DFT results

tantalum vanadium titanium selenide (TaVTi₂Se₈) (space group P1̄) was studied in SCAN+rVV10, where its magnetization M equals 0.17 μB/atom.